Computed values

ordered Mg$_{0.5}$Zn$_{0.5}$O (R3m, #160), under biaxial strain of +1% in the (0001) plane by WC -> E$_{strained}$ − E$_{unstrained}$ 1.878 meV per atom, average in-plane stress (tensile positive) 2.351 GPa
SnGeSeTe (R3m), -3% biaxial strain in the (0001) plane by DFT (PBEsol) -> E$_{strained}$ − E$_{unstrained}$ 13.89 meV per atom, average in-plane stress (tensile positive) -2.818 GPa